Calculated properties

With HSE06 on r2SCAN+rVV10 geometries, we obtain for ZrO₂ in the tetragonal P42/nmc structure with Be replacing 3.12% of the cations, charge-balanced by vacancies on 1.56% of the O sites (coherent with the (111) plane of the polar phase at 0% biaxial strain, in its own most stable orientation, one SQS supercell (Zr₃₁BeO₆₃)) (remark: not checked against measurements) a calculated band gap (counting any defect levels) of 5.64 eV. With HSE, we obtain for monoclinic (P21/c) HfO2 with Y on 3.12% of the cation sites, Sc on 3.12% of the cation sites and compensating vacancies on 1.56% of the O sites (stress-free, one quasi-random Hf30YScO63 cell) (remark: not checked against measurements) a calculated band gap (counting any defect levels) of 5.28 eV.